Calculated properties

* elemental silicon, Cu_Si, charge +1, spin 1, about C3v symmetry, nucleus: Cu with 4 Si at 2.35 to 2.42 Å, part of the defect and with the most spin: PBEsol on HSE06 geometries (remark: transition-metal guests' couplings missed their lab check; the ground state is unsure; the orbital term is left out, and may be large) axial hyperfine parameter b of copper-63 (A∥ = a_iso + 2b) -24.3 MHz
* alpha-quartz SiO2 in P3221, Cu on Si's site, charge -2, spin 1/2, about C2 symmetry, nucleus: Cu with 4 O at 1.87 to 1.93 Å, part of the defect and with the most spin: r²SCAN on HSE06 geometries (remark: transition-metal guests' couplings missed their lab check; the orbital term is left out, and may be large) axial hyperfine parameter b of copper-63 (A∥ = a_iso + 2b) -257 MHz
* disilicon dinitride oxide in No. 36, Cu_Si, charge -1, spin 1, about C1 symmetry, nucleus: Cu with 1 O at 1.82 Å and 3 N at 1.87 to 1.91 Å, part of the defect and with the most spin: PBEsol on HSE06 geometries (remark: transition-metal guests' couplings missed their lab check; the orbital term is left out, and may be large) axial hyperfine parameter b of copper-63 (A∥ = a_iso + 2b) -44.0 MHz
* wurtzite ZnO in P63mc, Cu on Zn's site next to a vacancy of Zn, charge -2, spin 1/2, about Cs symmetry, nucleus: Cu with 4 O at 1.82 to 2.08 Å, part of the defect and with the most spin: r²SCAN on HSE06 geometries (remark: transition-metal guests' couplings missed their lab check; the orbital term is left out, and may be large) axial hyperfine parameter b of copper-63 (A∥ = a_iso + 2b) 246 MHz
* carbon in No. 227, Cu_C, charge +1, spin 1, about C3v symmetry, nucleus: Cu with 7 C at 1.79 to 2.48 Å, part of the defect and with the most spin: r²SCAN on HSE06 geometries (remark: transition-metal guests' couplings missed their lab check; the orbital term is left out, and may be large) axial hyperfine parameter b of copper-63 (A∥ = a_iso + 2b) -82.7 MHz
* tetragonal strontium titanium oxide in No. 140, Cu_Ti, charge -1, spin 1, about C1 symmetry, nucleus: Cu with 6 O at 1.97 to 2.00 Å, part of the defect and with the most spin: r²SCAN on HSE06 geometries (remark: transition-metal guests' couplings missed their lab check; some of the distortion may be the host's own; the orbital term is left out, and may be large) axial hyperfine parameter b of copper-63 (A∥ = a_iso + 2b) -0.99 MHz
* zinc-blende SiGe, Cu_Si, an ordered alloy, charge -2, spin 1/2, about Cs symmetry, nucleus: Cu with 4 Ge at 2.32 to 2.36 Å, part of the defect, 2.36 Å from the atom with the most spin: HSE06 (remark: transition-metal guests' couplings missed their lab check; the orbital term is left out, and may be large) axial hyperfine parameter b of copper-63 (A∥ = a_iso + 2b) 58.3 MHz
* sapphire (aluminium oxide), Cu_Al, charge 0, spin 1, about C3 symmetry, nucleus: Cu with 6 O at 1.93 to 2.00 Å, part of the defect and with the most spin: DD-PBE0 on HSE06 geometries (remark: transition-metal guests' couplings missed their lab check; the orbital term is left out, and may be large) axial hyperfine parameter b of copper-63 (A∥ = a_iso + 2b) -5.26 MHz
* rutile titanium(IV) oxide, Cu_Ti, charge +2, spin 5/2, about C1 symmetry, nucleus: Cu with 6 O at 1.95 to 1.97 Å, part of the defect and with the most spin: r²SCAN on HSE06 geometries (remark: transition-metal guests' couplings missed their lab check; a lower, rearranged state exists; the orbital term is left out, and may be large) axial hyperfine parameter b of copper-63 (A∥ = a_iso + 2b) -4.53 MHz
* gallium mononitride, Cu_Ga, charge -1, spin 1/2, about Cs symmetry, nucleus: Cu with 4 N at 1.96 to 2.05 Å, part of the defect and with the most spin: r²SCAN on HSE06 geometries (remark: transition-metal guests' couplings missed their lab check; the orbital term is left out, and may be large) axial hyperfine parameter b of copper-63 (A∥ = a_iso + 2b) 236 MHz
* 4H-SiC in P63mc, Cu on Si's site, 4H polytype, charge -1, spin 1, on the hexagonal site of Si, about C3v symmetry, nucleus: Cu with 4 C at 2.00 to 2.03 Å, part of the defect and with the most spin: r²SCAN on HSE06 geometries (remark: transition-metal guests' couplings missed their lab check; not fully relaxed; the orbital term is left out, and may be large) axial hyperfine parameter b of copper-63 (A∥ = a_iso + 2b) -48.4 MHz
* c-indium sesquioxide, Cu_In, charge -1, spin 1/2, on the In site with 6 O at a mean 2.19 Å, about C2 symmetry, nucleus: Cu with 4 O at 1.99 to 2.17 Å, part of the defect and with the most spin: PBEsol on HSE06 geometries (remark: transition-metal guests' couplings missed their lab check; the orbital term is left out, and may be large) axial hyperfine parameter b of copper-63 (A∥ = a_iso + 2b) -193 MHz